InGaZnO4 in a low-density amorphous state at 4.75 g/cm³, O atom (bonded to 1 In and 2 Zn; 3.52 Å from the defect) at an O vacancy (charge +2; the missing O was bonded to 1 In, 1 Ga and 1 Zn; nearest metals In at 2.4 Å, Zn at 2.5 Å, Ga at 3.0 Å, Ga at 3.4 Å and Zn at 3.8 Å) by HSE06 on r²SCAN geometries (remark: such values missed their lab check; a learned potential made the glass; includes a lasting rearrangement of the glass) -> quadrupole coupling C_Q of ¹⁷O 5.50 MHz